{"formula": "amorphous In-Ga-Zn oxide (In:Ga:Zn = 5:1:6)", "case": "Zn atom (bonded to 5 O; to 4 O without the defect; 2.52 Å from the defect) at interstitial H (charge -1; as a hydroxyl; nearest metals Zn at 2.4 Å, Zn at 2.5 Å, In at 2.5 Å, Zn at 2.5 Å and In at 2.9 Å)", "xc": "LAK on r2SCAN geometries", "remark": "such values missed their lab check; a learned potential made the glass; metals trap two of the electrons, and in HSE06 such forms are almost never as stable as charge +1; includes a lasting rearrangement of the glass", "⁶⁷Zn NQCC (C_Q) [MHz]": 30.4}
{"formula": "InGaZnO4 in the amorphous phase", "case": "Zn atom (neighbours O at 1.91, 1.93, 2.09, 2.14 and 2.35 Å; nearest metal In at 2.96 Å; 2.59 Å from the defect) at interstitial H (charge +1; as a hydroxyl; nearest metals Zn at 2.4 Å, Zn at 2.5 Å, Zn at 2.6 Å, In at 2.7 Å and Zn at 2.9 Å)", "xc": "HSE06 on r2SCAN geometries", "remark": "such values missed their lab check; a learned potential made the glass; includes a lasting rearrangement of the glass; the sign means little, as η is near 1", "⁶⁷Zn NQCC (C_Q) [MHz]": 16.4, "quadrupolar asymmetry parameter ηQ": 0.95}
{"formula": "amorphous indium gallium zinc oxide with an atomic ratio of In:Ga:Zn = 1:1:2", "case": "Zn atom (bonded to 4 O at 1.93 to 2.04 Å), non-defective cell, melt-quench realization 2", "xc": "r²SCAN", "remark": "such values missed their lab check; a learned potential made the glass", "⁶⁷Zn NQCC (C_Q) [MHz]": 22.0, "quadrupolar asymmetry parameter ηQ": 0.47}
{"formula": "amorphous GaZnO_x (Ga/Zn = 5/1)", "case": "Zn atom (bonded to 4 O; to 5 O without the defect; 2.31 Å from the defect) at an O vacancy holding one H (charge +1; as H on metal; the missing O was bonded to 2 Ga and 2 Zn; nearest metals Ga at 1.9 Å, Zn at 2.0 Å, Zn at 2.3 Å, Ga at 2.4 Å and Ga at 3.2 Å)", "xc": "HSE06 on r2SCAN geometries", "remark": "such values missed their lab check; a learned potential made the glass", "⁶⁷Zn NQCC (C_Q) [MHz]": 14.1}
{"formula": "amorphous Ga-Zn oxide (Ga:Zn = 1:1)", "case": "Zn atom (bonded to 4 O; 3.75 Å from the defect) at an O vacancy holding two H (charge +2; as one H on metal and a hydroxyl; the missing O was bonded to 2 Ga and 1 Zn; nearest metals Ga at 1.7 Å, Ga at 2.1 Å, Zn at 2.2 Å, Zn at 3.3 Å and Zn at 3.5 Å)", "xc": "LAK on r2SCAN geometries", "remark": "such values missed their lab check; a learned potential made the glass", "⁶⁷Zn NQCC (C_Q) [MHz]": 30.7}
{"formula": "amorphous indium gallium zinc oxide with an atomic ratio of In:Ga:Zn = 1:1:4", "case": "Zn atom (bonded to 5 O; 3.77 Å from the defect) at an O vacancy holding one H (charge -1; as H on metal; the missing O was bonded to 1 Ga and 2 Zn; nearest metals Zn at 1.6 Å, Zn at 1.7 Å, Zn at 2.1 Å, Zn at 2.2 Å and Zn at 3.3 Å)", "xc": "HSE06 on r2SCAN geometries", "remark": "such values missed their lab check; a learned potential made the glass; it may ionize in a larger cell; metals trap two of the electrons, and in HSE06 such forms are almost never as stable as charge +1; includes a lasting rearrangement of the glass", "⁶⁷Zn NQCC (C_Q) [MHz]": 19.3}
{"formula": "amorphous indium gallium zinc oxide with an atomic ratio of In:Ga:Zn = 2:1:2", "case": "Zn atom (bonded to 4 O at 1.92 to 2.06 Å), non-defective cell, melt-quench realization 3", "xc": "r2SCAN with semicore states", "remark": "such values missed their lab check; a learned potential made the glass", "⁶⁷Zn NQCC (C_Q) [MHz]": 20.1}
{"formula": "amorphous GaZnO_x (Ga/Zn = 2/1)", "case": "Zn atom (bonded to 4 O at 1.91 to 2.12 Å), non-defective cell, melt-quench realization 1", "xc": "r2SCAN with semicore states", "remark": "such values missed their lab check; a learned potential made the glass", "⁶⁷Zn NQCC (C_Q) [MHz]": 24.5}
{"formula": "amorphous indium gallium zinc oxide with an atomic ratio of In:Ga:Zn = 1:3:6", "case": "Zn atom (bonded to 3 O; 3.74 Å from the defect) at interstitial H (charge -1; as H on metal; nearest metals Ga at 1.7 Å, Zn at 1.8 Å, Ga at 2.2 Å, Ga at 2.6 Å and In at 3.5 Å)", "xc": "r²SCAN", "remark": "such values missed their lab check; a learned potential made the glass; usually not the lowest form at this charge", "⁶⁷Zn NQCC (C_Q) [MHz]": 58.7, "quadrupolar asymmetry parameter ηQ": 0.21}
{"formula": "amorphous In-Ga-Zn oxide (In:Ga:Zn = 1:3:2)", "case": "Zn atom (bonded to 5 O at 2.01 to 2.19 Å), defect-free, quenched sample 5", "xc": "LAK on r2SCAN geometries", "remark": "such values missed their lab check; a learned potential made the glass", "⁶⁷Zn NQCC (C_Q) [MHz]": -18.7}
{"formula": "amorphous indium gallium zinc oxide with an atomic ratio of In:Ga:Zn = 3:1:2", "case": "Zn atom (bonded to 4 O; 3.78 Å from the defect) at an O vacancy holding one H (charge +1; as H on metal; the missing O was bonded to 3 In and 1 Zn; nearest metals Zn at 1.7 Å, In at 2.2 Å, In at 2.5 Å, In at 2.6 Å and In at 3.4 Å)", "xc": "HSE06 on r2SCAN geometries", "remark": "such values missed their lab check; a learned potential made the glass; includes a lasting rearrangement of the glass", "⁶⁷Zn NQCC (C_Q) [MHz]": 30.1}
{"formula": "amorphous indium gallium zinc oxide with an atomic ratio of In:Ga:Zn = 2:1:1", "case": "Zn atom (neighbours O at 1.95, 1.99 and 2.07 Å; H at 1.61 Å; nearest metal Zn at 2.79 Å; 1.61 Å from the defect) at interstitial H (charge -1; as H on metal; nearest metals Zn at 1.6 Å, In at 2.1 Å, Ga at 2.7 Å, Zn at 2.8 Å and In at 3.2 Å)", "xc": "HSE06 on r2SCAN geometries", "remark": "such values missed their lab check; a learned potential made the glass; usually not the lowest form at this charge", "⁶⁷Zn NQCC (C_Q) [MHz]": 23.5, "quadrupolar asymmetry parameter ηQ": 0.18}
{"formula": "amorphous InZnO_x (In/Zn = 1/1)", "case": "Zn atom (bonded to 5 O; 2.74 Å from the defect) at interstitial H (charge -1; as H on metal; nearest metals In at 1.8 Å, Zn at 2.3 Å, Zn at 2.6 Å, Zn at 2.7 Å and In at 3.2 Å)", "xc": "HSE06 on r2SCAN geometries", "remark": "such values missed their lab check; a learned potential made the glass; usually not the lowest form at this charge", "⁶⁷Zn NQCC (C_Q) [MHz]": 21.4}
{"formula": "amorphous indium gallium zinc oxide with an atomic ratio of In:Ga:Zn = 4:2:3", "case": "Zn atom (bonded to 4 O at 1.89 to 2.02 Å), non-defective cell, melt-quench realization 6", "xc": "r²SCAN", "remark": "such values missed their lab check; a learned potential made the glass", "⁶⁷Zn NQCC (C_Q) [MHz]": -12.9, "quadrupolar asymmetry parameter ηQ": 0.74}
{"formula": "amorphous In-Zn oxide (In:Zn = 1:5)", "case": "Zn atom (bonded to 4 O at 1.93 to 2.13 Å), defect-free, quenched sample 1", "xc": "LAK on r2SCAN geometries", "remark": "such values missed their lab check; a learned potential made the glass", "⁶⁷Zn NQCC (C_Q) [MHz]": -21.1}
{"formula": "amorphous In-Zn oxide (In:Zn = 1:2)", "case": "Zn atom (bonded to 4 O at 1.90 to 2.10 Å), defect-free, quenched sample 2", "xc": "r2SCAN with semicore states", "remark": "such values missed their lab check; a learned potential made the glass", "⁶⁷Zn NQCC (C_Q) [MHz]": -18.1}
{"formula": "amorphous In-Zn oxide (In:Zn = 1:3)", "case": "Zn atom (bonded to 4 O at 1.92 to 2.03 Å) (the lower in coupling of 2 such), defect-free, quenched sample 3", "xc": "r²SCAN", "remark": "such values missed their lab check; a learned potential made the glass", "⁶⁷Zn NQCC (C_Q) [MHz]": 21.3, "quadrupolar asymmetry parameter ηQ": 0.32}
{"formula": "amorphous GaZnO_x (Ga/Zn = 1/5)", "case": "Zn atom (bonded to 4 O; 3.28 Å from the defect) at an O vacancy holding one H (charge +1; as H on metal; the missing O was bonded to 2 Ga and 1 Zn; nearest metals Ga at 1.7 Å, Zn at 1.8 Å, Ga at 3.0 Å, Zn at 3.5 Å and Zn at 3.5 Å)", "xc": "HSE06 on r2SCAN geometries", "remark": "such values missed their lab check; a learned potential made the glass; includes a lasting rearrangement of the glass; the sign means little, as η is near 1", "⁶⁷Zn NQCC (C_Q) [MHz]": -9.5}
{"formula": "amorphous indium gallium zinc oxide with an atomic ratio of In:Ga:Zn = 3:1:1", "case": "Zn atom (neighbours O at 1.96, 2.01 and 2.04 Å; H at 1.69 Å; nearest metal In at 3.10 Å; 1.69 Å from the defect) at an O vacancy holding two H (charge 0; as two H on metals; the missing O was bonded to 2 In and 2 Zn; nearest metals Zn at 1.9 Å, In at 2.2 Å, Zn at 2.5 Å, In at 2.5 Å and Zn at 3.0 Å)", "xc": "LAK on r2SCAN geometries", "remark": "such values missed their lab check; a learned potential made the glass", "⁶⁷Zn NQCC (C_Q) [MHz]": 19.3, "quadrupolar asymmetry parameter ηQ": 0.81}
{"formula": "amorphous InZnO_x (In/Zn = 2/1)", "case": "Zn atom (bonded to 4 O; 3.89 Å from the defect) at interstitial H (charge +1; as a hydroxyl; nearest metals Zn at 2.7 Å, In at 2.7 Å, In at 2.9 Å, Zn at 3.0 Å and In at 3.2 Å)", "xc": "r²SCAN", "remark": "such values missed their lab check; a learned potential made the glass", "⁶⁷Zn NQCC (C_Q) [MHz]": -21.9, "quadrupolar asymmetry parameter ηQ": 0.57}
{"formula": "amorphous In-Ga-Zn oxide (In:Ga:Zn = 1:2:1)", "case": "Zn atom (bonded to 4 O at 1.92 to 2.04 Å), defect-free, quenched sample 3", "xc": "LAK on r2SCAN geometries", "remark": "such values missed their lab check; a learned potential made the glass", "⁶⁷Zn NQCC (C_Q) [MHz]": 16.2}